Simulation summary

## intermediate in the aqueous cleavage of the Si-O bond of Si(OH)3-OAs(OH)2 (a cluster model of arsenic-doped oxide) by F⁻, 3 further explicit waters, etchant at 1 mol/L, associative path; at this point: adduct
B3LYP-D4/C-PCM results
Si-O distance (bond to the leaving group): 1.746 Å
Si-F distance (new bond): 1.766 Å
angle between the new bond and the bond to the leaving group: 179 degrees

## the reaction Co(acac)3* → Co(CH3C(O)CHC(CH2)O)(acac)2* + H* on Co/Si-terminated CoSi(100), acac: acetylacetonate
rev-vdW-DF2 results
C-H distance in the transition state (breaking bond): 1.65 Å
magnitude of the transition state's imaginary frequency (rigid slab): 764 cm-1
net Bader charge on the adsorbate in the transition state: -1.12 e
zero-point correction to the forward barrier: -0.13 eV

## bare Cu(111), RuO4 adsorbed on a full inhibitor layer of 3-hexyne (bound by hexyne → C6H9* + ½ H2; 2.7 per nm²), 1.48 nm² cell
transition-state theory on optB88-vdW//r2SCAN+rVV10 results
remark: not checked against measurements; the inhibitors move aside, over an unknown barrier; with estimated vibrations
Arrhenius activation energy of molecular desorption (250 °C): 2.80 eV
log10 of the rate constant of molecular desorption in s⁻¹ (150 °C): -16.4
log10 of the rate constant of molecular desorption in s⁻¹ (250 °C): -10.0
log10 of the rate constant of molecular desorption in s⁻¹ (350 °C): -5.6

## underdense amorphous InGaZnO4 of density 5.24 g/cm³, In atom (bonded to 4 O; to 5 O without the defect; 2.44 Å from the defect) at an O vacancy holding two H (charge 0; as two H on metals; the missing O was bonded to 2 In and 1 Ga; nearest metals Ga at 1.8 Å, In at 2.3 Å, In at 2.4 Å, Ga at 3.2 Å and Ga at 3.4 Å)
LAK on r2SCAN geometries results
remark: such values missed their lab check, which had only other elements; a learned potential made the glass
quadrupole coupling C_Q of ¹¹⁵In: 321 MHz

## amorphous In-Ga-Zn oxide (In:Ga:Zn = 2:1:2), O atom (bonded to 2 In and 1 Ga; to 2 In, 1 Ga and 1 Zn without the defect; 2.78 Å from the defect) at an O vacancy holding one H (charge +1; as H on metal; the missing O was bonded to 3 In and 1 Ga; nearest metals Ga at 1.9 Å, In at 2.2 Å, In at 2.4 Å, In at 2.5 Å and Ga at 3.4 Å)
HSE06 on r2SCAN geometries results
remark: such values missed their lab check; a learned potential made the glass
quadrupole coupling C_Q of ¹⁷O: 3.72 MHz

## Si(001)-(2×1) with no spectator adsorbates around the reaction site, reaction SiH2Cl* → SiH2* + Cl* (decomposition of an adsorbed fragment; the group's Cl moves to a surface Si atom that is three or more bonds from its site, and its Si atom bonds to a surface Si atom that is two bonds from its site) at the two atoms of one dimer (Si-SiH2Cl and Ge-Cl), 2.36 nm² surface cell
HSE06-D3(BJ)//r2SCAN+rVV10 results
remark: not checked against measurements
reaction energy (to the product, at the best site found): -0.77 eV

## bare Si(001)-2×1 surface with one Sn atom buried just below the reaction site, reaction PH3(g) → PH2* + H* (dissociative adsorption) at the two atoms of one dimer (bare Si and bare Si), 2.36 nm² surface cell
RPBE//r2SCAN+rVV10 results
remark: r2SCAN+rVV10 missed its lab check on barriers
transition-state energy (relative to the separated reactants): -0.02 eV
reverse barrier: 1.72 eV

## aluminium arsenide (space group F-43m), [110] tensile deformation with full transverse and shear relaxation
r²SCAN results
transverse strain (perpendicular to the load and to [001], at 1% tensile strain): 0.0 %
transverse strain (perpendicular to the load and to [001], at 2.5% tensile strain): 0.0 %
transverse strain (perpendicular to the load and to [001], at 5% tensile strain): 0.0 %
transverse strain (perpendicular to the load and to [001], at 7.5% tensile strain): 0.0 %
transverse strain (perpendicular to the load and to [001], at 10% tensile strain): 0.1 %
transverse strain (perpendicular to the load and to [001], at 12.5% tensile strain): 0.1 %

## wurtzite-structure AlN with 16.7% of its cation sites occupied by Sc, (0001) film, in-plane biaxial strain 0%, a single quasi-random Al40Sc8N48 configuration, best (lowest) unconstrained path found for reversing P in 48 f.u.
HSE06 on r2SCAN+rVV10 geometries results
remark: not checked against measurements
switching barrier: 74.6 meV per formula unit

## solution-phase equilibrium [Sn(C3H4N2)(H2O)3]²⁺ ⇌ [Sn(C3H4N2)(OH)(H2O)]⁺ + H⁺ + H2O (solvent: water), ligand, in any protonation state: imidazole
ωB97M-V/SMD//B3LYP-D4 with no outer waters and a literature proton hydration energy results
remark: this method missed its lab check; the method's mean absolute error on like measurements is 4.1 log units
pKa at 25 °C: -1.1
standard Gibbs energy of reaction at 25 °C: -6.3 kJ/mol

## TiO2 in the amorphous state, one H2O molecule, diffusion bottleneck of a single cell, in an Ti5O5 ring, centered 1.4 Å from the closest atom of the guest-free glass, closest contact d(H–O) = 1.41 Å
transition-state theory on r2SCAN+rVV10 results
remark: not checked against measurements; a learned potential made the glass; bonds of the glass change; for the intact gas, which may also react with the glass; uncertain by an order of magnitude or more; a real film may be far more permeable
log10 of the permeability in mol/(m s Pa) (that cell's, dilute gas, 200 °C): -25.2
log10 of the permeability in mol/(m s Pa) (that cell's, dilute gas, 400 °C): -22.5

## Si(100)-(2×1):NH2,H (one pair per dimer, NH2 confined to one side of the dimer row), reaction Si-H* + SiMe3(NMe2) → Si-SiMe3* + HNMe2 (SiMe3(NMe2) = (dimethylamino)trimethylsilane), 1.18 nm² supercell
r2SCAN+rVV10 results
remark: the saddle covers only part of the step
H-N distance at the transition state (a bond that the reaction forms): 1.03 Å
Si-Si distance at the transition state (a bond that the reaction forms): 2.69 Å
Si-H distance at the transition state (a bond that the reaction breaks): 2.66 Å
lower bound on the transition state's imaginary frequency: 49 cm-1

## the gas-phase reaction Ta(NEt)H3 → Ta(NEt)H2 + H
a collision-limit estimate on r2SCAN-D4//PBE0-D3(BJ) results
remark: not checked against measurements
log10 of an upper bound on the high-pressure rate constant in s⁻¹ (200 °C): -19.3
log10 of an upper bound on the high-pressure rate constant in s⁻¹ (300 °C): -13.0
log10 of an upper bound on the high-pressure rate constant in s⁻¹ (400 °C): -8.6

## scandium-doped ZrO2, antipolar orthorhombic phase (Pbca), 12.5% of cation sites doped, 3.12% of oxygen sites vacant as compensation, zero external stress, random alloy modelled by one Zr28Sc4O62 SQS
PBEsol results
remark: not checked against measurements
shortest edge of the pseudocubic cell: 5.033 Å
middle edge of the pseudocubic cell: 5.098 Å
longest edge of the pseudocubic cell: 5.206 Å

## antipolar orthorhombic (Pbca) ZrO2 with Gd on 6.25% of the cation sites, Ti on 3.12% of the cation sites and compensating vacancies on 1.56% of the O sites, stress-free, one quasi-random Zr29Gd2TiO63 cell
HSE06 on r2SCAN+rVV10 geometries results
remark: not checked against measurements; 4f levels left out
highest filled level relative to the polar Pca21 phase's (aligned at the anions): -0.16 eV
lowest empty level relative to the polar Pca21 phase's (aligned at the anions): 0.33 eV

## Rh(CH3C(O)CC(CH3)O)(CO)2* → Rh(CO)2* + CH3C(O)CC(CH3)O* on the Al/Rh-terminated RhAl(110) surface
optB88-vdW//rev-vdW-DF2 results
remark: the same calculation in rev-vdW-DF2 missed its lab check
activation barrier from the adsorbed reactant: 0.04 eV

## bare (-111) surface of monoclinic ZrO2, ligand transfer O* + SO2Cl2 → O-SO2Cl* + Cl*, which hands Cl to a top Zr atom (originally bonded to 6 O), 1.33 nm² surface cell
transition-state theory on ωB97M-V//r2SCAN+rVV10 results
remark: not checked against measurements
log10 of the rate of crossing the barrier in s⁻¹ (from the gas at 1 Torr, per free site, 150 °C): 3.8
log10 of the rate of crossing the barrier in s⁻¹ (from the gas at 1 Torr, per free site, 250 °C): 3.1
log10 of the rate of crossing the barrier in s⁻¹ (from the gas at 1 Torr, per free site, 350 °C): 2.8
log10 of the rate constant of crossing the barrier in s⁻¹ (from the adsorbed state, 150 °C): 3.9
log10 of the rate constant of crossing the barrier in s⁻¹ (from the adsorbed state, 250 °C): 5.6
log10 of the rate constant of crossing the barrier in s⁻¹ (from the adsorbed state, 350 °C): 6.7

## AlCl3/fluorinated w-ZnO(10-10) (11.9 F nm⁻²), coverage 0.75 per nm², reacted: split into AlCl2 (on F and O) and Cl (on Zn), 1 Al-Cl bond opened
rev-vdW-DF2//r2SCAN+rVV10 results
remark: not checked against measurements; counts from the monomer, though the vapour can be largely dimers; the surface is metastable, as it has a lower form; other products may be lower
reactive adsorption energy from the gas (negative if exothermic): -2.31 eV

## wurtzite-structure ZnO with 33.3% of its cation sites occupied by Mg, (0001) growth plane, -1% biaxial strain, one quasi-random Zn32Mg16O48 simulation cell, free of domain walls
r2SCAN+rVV10 results
remark: not checked against measurements
elastic constant C11: 211 GPa
elastic constant C12: 128 GPa
elastic constant C13: 113 GPa
elastic constant C33: 220 GPa
elastic constant C44: 39 GPa

## Pb2ZrTiO6 (space group R3m), Al on Ti's site
r2SCAN with HSE06 band edges + a polaron self-interaction correction results
remark: this method missed its lab check on levels
zero phonon line (electron capture at charge 0): 3.64 eV
relaxation energy (electron capture at charge 0): 1.03 eV
mean phonon energy (electron capture at charge 0): 42 meV
classical barrier to nonradiative capture (electron capture at charge 0): 1.65 eV
emission width at 300 K (electron capture at charge 0): 0.60 eV

## the aqueous cleavage of the Ge-Te bond of GeH2(OH)-TeGeH3 (a cluster model of GeTe) by OH⁻, 3 further explicit waters, etchant at 1 mol/L, direct path with no adduct
ωB97M-V/C-PCM//B3LYP-D4 results
remark: this method missed its lab check; the change with temperature is unreliable
log10 of the Eyring rate per bond in s⁻¹ (80 °C, 1 mol/L of etchant): 6.1

## amorphous Ta2O5 with 4.7 OH per nm², reaction [C4H12NSi]* + Ru(tmm)(CO)3 → [C4H12NSi]Ru(tmm)(CO)2* + CO (Ru(tmm)(CO)3 = tricarbonyl(trimethylenemethane)ruthenium) at a full inhibitor layer of bis(dimethylamino)dimethylsilane (bound by SiMe2(NMe2)2 + H* → SiC4H12N* + C2H7N; 3.1 per nm²), less one molecule per cell,, 1.27 nm² cell
rev-vdW-DF2//r2SCAN+rVV10 results
remark: not checked against measurements; an unconfirmed saddle; one patch of a glass that a learned potential made; the slab has a lower form
transition-state energy (relative to the separated reactants): 1.49 eV
activation barrier (from the adsorbed state): 1.90 eV

## the gas-phase dissociation SnCl4(py) → SnCl3(py) + Cl, py: pyridine
ωB97M-V//ωB97X-D3(BJ) results
remark: not checked against measurements
bond dissociation energy at 0 K: 3.40 eV

## 4H-carborundum, Ni_{Si}, at the h site of Si, total magnetic moment 2 μ_B for q = 0 and 3 μ_B for q = -1
r²SCAN results
remark: such values missed their lab check
emission width at 0 K (electron capture at charge 0): 0.35 eV
emission width at 0 K (hole capture at charge -1): 0.31 eV

## amorphous Si3N4 with 4.3 NH2 and 4.3 NH per nm², reaction C5H7O2* + H2O → Hacac + OH* at a full inhibitor layer of acetylacetone (enol) (bound by Hacac + NH2* → C5H7O2* + NH3; 3.4 per nm²), 1.16 nm² cell, gas at 10 Pa
transition-state theory on optB88-vdW//r2SCAN+rVV10 results
remark: r2SCAN+rVV10 missed its lab check on layers' densities and losses; a higher saddle may lie on the way; its edge-sharing tetrahedra may be unusually reactive; one patch of a glass that a learned potential made; the slab has a lower form
Arrhenius activation energy of the reaction from the adsorbed state (250 °C): 0.85 eV
log10 of the rate constant of the reaction from the adsorbed state in s⁻¹ (250 °C): 2.6
log10 of the reverse rate constant in s⁻¹ (250 °C): -2.2
log10 of the reaction probability per collision (250 °C): -10.1

## bare W(110), O atom (in Cl3MoO; bonded to Mo, and to W of the surface) of the adsorbed product of the step MoOCl4 → MoOCl3* + Cl*, coverage 0.88 per nm²
r2SCAN ΔSCF on r2SCAN+rVV10 geometries results
remark: not checked against measurements; not fully relaxed in its magnetic state; the product may have lower forms
core-level O 1s binding-energy shift (relative to O bonded to Mo in gaseous MoOCl4, after adding the adsorbate-free surface's work function): -4.30 eV
initial-state part of the O 1s shift (relative to O bonded to Mo in gaseous MoOCl4, after adding the adsorbate-free surface's work function): -1.82 eV
final-state (screening) part of the O 1s shift (relative to O bonded to Mo in gaseous MoOCl4, after adding the adsorbate-free surface's work function): -2.48 eV

## diffusion of the Ti self-interstitial along the coincidence interface of C54 TiSi2(001) with two sheets of graphene, matched at 1:4 surface cells, rotated by 0.1°, graphene strained by -2.8% and -3.4%, with a the shortest axis and c the longest
r2SCAN+rVV10 results
remark: the same calculation in r2SCAN missed its lab check; an idealized interface; the defect's lowest form includes an antisite, and might come apart; a path might leave an antisite behind
migration barrier in the easiest direction minus the bulk's: 1.42 eV
migration barrier in the easiest direction minus the bulk's, plus the segregation energy: -2.21 eV

## bare Ru(0001), trichloro(cyclopentadienyl)hafnium adsorbed on a full inhibitor layer of bis(dimethylamino)dimethylsilane (bound by SiMe2(NMe2)2 → SiC6H17N2* + ½ H2; 1.9 per nm²), 1.57 nm² cell
transition-state theory on optB88-vdW//r2SCAN+rVV10 results
remark: not checked against measurements; with estimated vibrations
log10 of the rate constant of molecular desorption in s⁻¹ (150 °C): 10.3
log10 of the rate constant of molecular desorption in s⁻¹ (250 °C): 11.7
log10 of the rate constant of molecular desorption in s⁻¹ (350 °C): 12.7

## diamond-cubic Ge (space group Fd-3m), S on Ge's site, net spin 0 μB at charge +2 and 1 μB at charge +1
HSE06 results
transition level above valence band (+2/+1): 0.29 eV
transition level below conduction band (+2/+1): 0.51 eV
measured: Ge (Fd-3m): defect level below the conduction band = 590 meV (for S, substitutional double donor, singly ionised state D+ (+/++)), defect level below the conduction band = 280 meV (for S, substitutional double donor, neutral state D0 (0/+))

## gas-phase conversion of Hf(CH3O)4 to Hf(CH3O)3(SiH3) via silylation by Si2H6 with release of SiH3OCH3
transition-state theory with Eckart tunneling on PBE0-D3(BJ)//ωB97X-D3(BJ) results
remark: not checked against measurements
log10 of the rate constant in cm³ molecule⁻¹ s⁻¹ (100 °C, high-pressure limit): -26.2
log10 of the rate constant in cm³ molecule⁻¹ s⁻¹ (200 °C, high-pressure limit): -23.7
log10 of the rate constant in cm³ molecule⁻¹ s⁻¹ (300 °C, high-pressure limit): -22.1
log10 of the rate constant in cm³ molecule⁻¹ s⁻¹ (400 °C, high-pressure limit): -20.9

## gas-phase reaction GaEt3 + H2O → GaEt2(OH) + C2H6
CCSD(T)//PBE0-D3(BJ) results
remark: not checked against measurements
reaction enthalpy at 298 K: -89.2 kJ/mol

## gas-phase reaction Sn(NiPr2)4 → SnH(NiPr2)3 + iPrN=CMe2
transition-state theory on ωB97M(2)//PBE0-D3(BJ) results
remark: not checked against measurements
log10 of the high-pressure rate constant in s⁻¹ (200 °C): -14.1
log10 of the high-pressure rate constant in s⁻¹ (300 °C): -9.3
log10 of the high-pressure rate constant in s⁻¹ (400 °C): -5.9